{"compound": "Mg2VRh5B2", "space_group": "P4/mbm", "system": "v_Mg^{×} defect, pure-element reservoirs, 40-atom supercell", "method": "DFT-r2SCAN", "E_f [eV]": 2.88}
{"compound": "Sc4Al3N7", "space_group": "Cm", "system": "neutral Sc vacancy (site 2 of 4), 42-atom cell", "method": "DFT-PBEsol", "remark": "doubtful", "net spin magnetisation per cell [μ_B]": 0.274, "largest local spin magnetic moment μ_spin [μ_B]": 0.039}
{"compound": "Hf2ZrSnO8", "space_group": "P-42m", "method": "DFT-r2SCAN", "bulk modulus K [GPa]": 232}
{"compound": "MgPd3Au3", "space_group": "P6_3/m", "system": "(10-10) surface, 12.8 Å slab", "method": "DFT-HSE06", "calculated energy gap [eV]": 0.00}
{"compound": "NbPtGe", "space_group": "P21/m", "system": "(010) surface, 3.9 Å film", "method": "DFT-r2SCAN", "⟨dNN⟩ [angstrom]": 2.533, "height difference between the highest and lowest nuclei in the film [angstrom]": 2.720, "minimum interatomic distance [angstrom]": 2.470}
{"compound": "RbNaCuAs", "space_group": "P21/m", "system": "neutral Xe interstitial, 32-atom cell, from the pure elements", "method": "N12", "E_f [eV]": 2.16}
{"compound": "Sc3PdGa5", "space_group": "P31m", "system": "neutral Sc vacancy, 27-atom cell", "method": "DFT-HSE06", "density of states N(E) averaged over approximately EF ± 0.4 eV [states/eV per atom]": 0.270}
{"compound": "Cr8N", "space_group": "P4_2/mnm", "method": "DFT-PBEsol", "cell volume per atom [Å³ per atom]": 10.6}
{"compound": "ZnGa2S2Se2", "space_group": "P1", "method": "DFT-r2SCAN", "G_VRH [GPa]": 29.68, "modulus of elasticity (Hill average) [GPa]": 73.97, "highest Gamma-point phonon wavenumber of the calculated cell [cm^-1]": 354.9, "Poisson's ratio (Hill)": 0.246, "longitudinal wave velocity of the polycrystalline aggregate [km s⁻¹]": 4.431, "isotropic aggregate VS [km s⁻¹]": 2.572}
{"compound": "Ta2W", "space_group": "Cmcm", "method": "DFT-HSE06", "density of states N(E) averaged over approximately EF ± 0.2 eV [states/eV per atom]": 0.669}
{"compound": "ordered Ge1.5Si1.5N4", "space_group": "P3", "system": "Sn_Ge defect (site 1 of 2), substituted fraction x = 1/6", "method": "DFT-r2SCAN", "remark": "doubtful", "substitution energy E_sub [eV]": 1.41}
{"compound": "BaSr4Nb4O15", "space_group": "P3m1", "method": "DFT-PBEsol", "average electron effective mass [mₑ]": 0.83}
{"compound": "Hf4VN4", "space_group": "I4/m", "system": "(110) surface, 14.6 Å slab", "method": "r2SCAN+SOC", "density of states N(E) averaged over approximately EF ± 0.2 eV [states/eV per atom]": 0.408}
{"compound": "PdAu8", "space_group": "I4/mmm", "system": "(110) surface, 6.1 Å slab", "method": "WC", "remark": "doubtful", "density of states N(E) averaged over approximately EF ± 0.2 eV [states/eV per atom]": 0.324}
{"compound": "ilmenite NiTiO3", "space_group": "R-3", "system": "(11-20) surface, 10.0 Å slab", "method": "DFT-HSE06", "remark": "not the ground state", "calculated energy gap [eV]": 3.56}
{"compound": "ordered Si0.5Ge0.2Sn0.3", "space_group": "Imm2", "method": "HSE12s", "calculated widest band gap in the vicinity of the Fermi level [eV]": 0.433, "calculated E_gap (HOMO-LUMO) [eV]": 0.433}